Calculated properties

Formula, Space group, Theory, Elastic shear modulus [GPa], Modulus of elasticity [GPa]
TiP-type HfAs, -, r2SCAN, 72, 184
potassium ruthenium molybdenum oxide (KRu3Mo2O14), "R-3m, no. 166", r²SCAN+U, 33, 78
Na9Li4Fe3Zr3Ti5O27, P3, r2SCAN, 52, 133
Sc-Zr-V-Fe compound Sc4ZrV2Fe8, "I41/a, no. 88", r2SCAN, 65, 162